crystal; symmetry; system; theory; remark; result
La3Bi2S; P-3m1; -; r2SCAN+SOC; -; density of states within about 0.4 eV of the Fermi level 0.375 states/eV per atom
β-ZnP2; P21/c; Br substituting for Zn (site 1 of 2), 1 in 16; DFT-r2SCAN; doubtful: the moment doesn't fit the electron count, so bands are partly filled on this k-mesh; "net spin moment of the cell 0.514 μB; largest spin moment on one atom 0.089 μB"
Ra2GeO4(001) slab; I4/mmm; d_slab = 20.0 Å; DFT-HSE06; -; calculated band gap 2.90 eV
BiSb5Se6Te3; P1; V_Se[0] (site 6 of 6), vs. pure elements, 30 atoms/cell; HSE06+D3(BJ); doubtful: it includes the strain energy of another functional's geometry; formation energy 1.95 eV
Cu2AgY3(110) slab; P4/mmm; d_slab = 7.4 Å; N12; -; work function 2.95 eV
W3VCN3; P3m1; N_i[0], vs. pure elements, 32 atoms/cell; r2SCAN+SOC; -; formation energy 3.55 eV
IrAg2CuAl4; P3m1; neutral Ir-on-Al antisite (next to 3 Ir), 32-atom cell, from the pure elements; DFT-HSE06; doubtful: it includes the strain energy of another functional's geometry; formation energy 1.38 eV
Ir2TaZrSi2; P2_1/m; Ge_Si (9-fold site), 1/8 substitution; r2SCAN+D3(BJ)-ATM+SOC; -; density of states within about 0.4 eV of the Fermi level 0.447 states/eV per atom
PdNb2Si2(100) slab; P4/mbm; d_slab = 19.1 Å; r2SCAN+SOC; doubtful: it includes the strain energy of another functional's geometry; surface energy 2.48 J/m²
AlGa2Pt4Y; R-3m; Si_Al, 1/4 substitution; DFT-r2SCAN; -; substitution energy 0.95 eV
Al3LaGe2; P6_3/mmc; H_i[0], vs. pure elements, 48 atoms/cell; N12; doubtful: it includes the strain energy of another functional's geometry; formation energy 0.09 eV
Co7Rh2Ir5; P3m1; Pt_Co (site 6 of 7), 14.3% Pt-doped; PBEsol+DMFT; -; "largest lasting moment of a d shell in the paramagnet 1.302 μB; largest instantaneous moment of a d shell 1.830 μB"
RuAl2; Fddd; Bi substituting for Al, 1 in 16; DFT-r2SCAN; -; substitution energy 4.37 eV
NiRh8(110) slab; I4/mmm; d_slab = 22.5 Å; r2SCAN+rVV10; -; calculated band gap 0.00 eV
Pb2HgSr4; R-3m; -; DFT-r2SCAN; -; hole mass (harmonic mean over directions) 0.184 m_e
RbGaSbH; P3m1; (11-20) surface, 6.5 Å film; DFT (LDA); doubtful: it includes the strain energy of another functional's geometry; surface energy 0.54 J/m²
PdIr2Fe(11-20) slab; R3m; d_slab = 6.7 Å; DFT-HSE06; -; "density of states within about 0.2 eV of the Fermi level 0.445 states/eV per atom; spin polarisation near the Fermi level 26.00 %; largest spin moment on one atom 3.422 μB"
ZrFeMnSi2; I-4m2; -; DFT-r2SCAN; -; "lattice constant a 3.700 Å; lattice constant c 10.53 Å"
Ni5Co3; Cmmm; -; DFT-r2SCAN; -; "lattice constant a 6.891 Å; lattice constant b 7.136 Å; lattice constant c 3.455 Å; density 9.194 g/cm³; mean distance to the nearest neighbour 2.435 Å; mean distance from Co to its 12 nearest neighbours 2.467 Å"
L12 Pd3Sn; Pm-3m; (311) surface, 7.2 Å film; DFT-PBEsol; -; "mean distance to the nearest neighbour 2.662 Å; distance between the film's outermost nuclei 5.759 Å; shortest distance between two atoms 2.639 Å"
PtBa2Si; R3m; Pt_Si[0], simulation box of 28 atoms; DFT-r2SCAN; -; density of states within about 0.4 eV of the Fermi level 0.765 states/eV per atom
Sr2Ca; I4/mmm; (110) surface, 11.6 Å film; AM05; -; calculated band gap 0.00 eV
Zn2AuLa(001) slab; Cmcm; d_slab = 10.1 Å; DFT-HSE06; -; work function 3.82 eV
Au; Fm-3m; Cd substituting for Au, 1 in 27; r2SCAN+SOC; doubtful; density of states within about 0.4 eV of the Fermi level 0.311 states/eV per atom
Ni3Rh; I4/mmm; -; DFT-PBEsol; -; volume 11.3 Å³ per atom
In2Au3Pd2; C2/m; -; DFT-r2SCAN; -; density of states within about 0.2 eV of the Fermi level 0.289 states/eV per atom
InAl2C; P63/mmc; Pb substituting for In, 1 in 8; WC; -; density of states within about 0.4 eV of the Fermi level 0.163 states/eV per atom
PtTa; Pmma; -; DFT-PBEsol; -; volume 15.9 Å³ per atom
Sr2As(100) slab; I4/mmm; d_slab = 9.5 Å; PET-OMat-S (machine-learned potential); -; surface energy 0.24 J/m²
InPt2Sc; P4/mmm; -; SCAN+rVV10; -; calculated band gap 0.00 eV
cubic Y2O3; -; Sn_Y (site 1 of 2), 1/16 substitution; rev-vdW-DF2; -; "net spin moment of the cell 0.925 μB; largest spin moment on one atom 0.291 μB"
tellurobismuthite (Bi2Te3); -; Ru_Bi, 1/14 substitution; r2SCAN+rVV10; -; "lattice constant a 4.361 Å; lattice constant c 31.01 Å; mean distance from the doped site to its 6 nearest neighbours 2.724 Å; change in volume per atom -3.353 %"